Simulation summary

V_O–H pair near the Al2O3/GaN(0001) heterointerface, a-Al2O3/GaN(0001) Ga-face, interface 1, 1.1 Å into the a-Al2O3; HISS (remark: one site in one model; shallow levels aren't counted; the passivant doesn't stay bonded at the defect; includes a wider rearrangement of the stack; its depth differs with its charge); lowest-energy charge state with the Fermi level at the GaN valence band edge: 3 e; equilibrium charge state with EF at the conduction band edge of GaN: -1 e
Ga substituting for Si near the Si3N4/GaN interfaces on both polar faces, interface 1 between GaN (Ga face, (0001)) and amorphous Si3N4, 5.6 Å into the Si3N4, 4 N nearest neighbours; DFT (r2SCAN) (remark: one site in one model; shallow levels aren't counted; includes a wider rearrangement of the stack; its depth differs with its charge); lowest-energy charge state with the Fermi level at the GaN valence band edge: 1 e; equilibrium charge state with EF at the conduction band edge of GaN: -1 e
F on N's site with added H near the interface of SiO2 on the polar faces of GaN, distance from interface 1 3.2 Å, within GaN, (0001) Ga-face in contact with SiO2; TASK (remark: one site in one model; shallow levels aren't counted; its depth differs with its charge); lowest-energy charge state with the Fermi level at the GaN valence band edge: 3 e; equilibrium charge state with EF at the conduction band edge of GaN: 1 e
near-interface interstitial O atom in the Al2SiO5-on-GaN(0001) stack, interface 2: N-polar GaN (000-1) vs. amorphous Al2SiO5, site 1.3 Å inside the Al2SiO5, bonded to 2 Al + 1 Si when charged +2, to 3 Al when charged -2; DFT (r2SCAN) (remark: one site in one model; shallow levels aren't counted; includes a wider rearrangement of the stack; the defect moves or rebonds away from this site; its depth differs with its charge); lowest-energy charge state with the Fermi level at the GaN valence band edge: 0.00 e; equilibrium charge state with EF at the conduction band edge of GaN: -2 e
near-interface V_N in a pseudomorphic Al0.25Ga0.75N/GaN(0001) heterostructure, 1.6 Å into the Al0.25Ga0.75N from interface 2, the N face, (000-1), of GaN against Al0.25Ga0.75N; hybrid DFT (HSE06) (remark: one site in one model; shallow levels aren't counted); lowest-energy charge state with the Fermi level at the GaN valence band edge: 3 e; equilibrium charge state with EF at the conduction band edge of GaN: 0.00 e